Computed values

IrO4Sc(001) surface [P2_1/c, #14], 10.6 Å film | r²SCAN+rVV10 | density of states within about 0.2 eV of the Fermi energy 0.567 states/eV per atom
Zr2CoSi [Pmc21] | MS-PBEl | density of states within about 0.2 eV of the Fermi energy 0.948 states/eV per atom
AlTi3Zn(001) surface [Cmcm, #63], 7.8 Å film | HSE06 hybrid DFT | density of states within about 0.2 eV of the Fermi energy 0.829 states/eV per atom
In4Bi [C2/m], (001) surface, 16.5 Å film | HSE12s (remark: doubtful) | density of states within about 0.2 eV of the Fermi energy 0.416 states/eV per atom
YNi2Zn4 [P42/mnm], (001) surface, 8.0 Å film | optPBE-vdW | density of states within about 0.2 eV of the Fermi energy 0.547 states/eV per atom
PdRhY2(110) surface [Fm-3m, #225], 7.3 Å film | GGA-PBEsol (remark: doubtful) | density of states within about 0.2 eV of the Fermi energy 0.729 states/eV per atom
Ba4Mg3 [I4/mmm, #139] | v2-sregTM | density of states within about 0.2 eV of the Fermi energy 0.892 states/eV per atom
BaPb3, thin film exposing the (0001) face, about 14 Å thick, with In for the outermost Pb | HISS | density of states within about 0.2 eV of the Fermi energy 0.668 states/eV per atom
CdPb2SeTe2 [Imm2, #44] | vdW-DF2 | density of states within about 0.2 eV of the Fermi energy 0.113 states/eV per atom
Au2GaMg(10-10) surface [P6_3/mmc, #194], 11.4 Å film | MGGAC | density of states within about 0.2 eV of the Fermi energy 0.330 states/eV per atom
CrCu8(100) surface [I4/mmm, #139], 7.6 Å film | HISS (remark: doubtful) | density of states within about 0.2 eV of the Fermi energy 0.285 states/eV per atom | spin polarization around the Fermi energy -8.71 %
SrMgPt2Zn [I-4m2], (100) surface, 8.3 Å film | DFT-LDA | density of states within about 0.2 eV of the Fermi energy 0.489 states/eV per atom
IrRhPd [P-3m1], (0001) surface, 13.3 Å film | r2SCAN meta-GGA | density of states within about 0.2 eV of the Fermi energy 1.256 states/eV per atom
Ca2Mg3Zn(10-10) surface [P6_3/mmc, #194], 5.3 Å film | r2SCAN meta-GGA | density of states within about 0.2 eV of the Fermi energy 0.803 states/eV per atom
OSU(100) surface [P4/nmm, #129], 9.4 Å film | GGA-PBEsol (remark: doubtful) | density of states within about 0.2 eV of the Fermi energy 1.994 states/eV per atom | spin polarization around the Fermi energy 94.11 %
Fe5Ir(110) surface [P4/mmm, #123], 7.9 Å film | r²SCAN+rVV10 | density of states within about 0.2 eV of the Fermi energy 0.711 states/eV per atom | spin polarization around the Fermi energy -54.88 % | largest on-site spin moment 3.206 Bohr magnetons
rock-salt TmAs [Fm-3m] | DFT-LDA | density of states within about 0.2 eV of the Fermi energy 8.126 states/eV per atom | mean Fermi speed 0.484 10⁵ m/s | spin polarization around the Fermi energy -92.64 % | largest on-site spin moment 1.475 Bohr magnetons
Ir2MgSn2, thin film exposing the (10-10) face, about 12 Å thick (on the ordered crystal's own axes) | optB88-vdW | density of states within about 0.2 eV of the Fermi energy 0.474 states/eV per atom
Al2AuCu3(001) surface [I4_1/amd, #141], 11.5 Å film | r2SCAN meta-GGA (remark: doubtful) | density of states within about 0.2 eV of the Fermi energy 0.374 states/eV per atom
Co2NiSi2Ti(100) surface [Pmn2_1, #31], 7.2 Å film | HISS | density of states within about 0.2 eV of the Fermi energy 0.227 states/eV per atom
AuCuSn3 [P-1], (110) surface, 7.6 Å film | r2SCAN meta-GGA | density of states within about 0.2 eV of the Fermi energy 0.336 states/eV per atom
CoPdTi2(110) surface [P4/mmm, #123], 4.0 Å film | GGA-PBEsol | density of states within about 0.2 eV of the Fermi energy 1.232 states/eV per atom | spin polarization around the Fermi energy 0.00 % | largest on-site spin moment 0.053 Bohr magnetons
PdSe3Sn [P2_1/m, #11], 2D form, 1 layer | optB88-vdW (remark: doubtful: the k-mesh, or the interpolation on it, may be too coarse) | density of states within about 0.2 eV of the Fermi energy 0.368 states/eV per atom
AgF(10-10) surface [P6_3/mmc, #194], 13.2 Å film | GGA-PBEsol | density of states within about 0.2 eV of the Fermi energy 0.138 states/eV per atom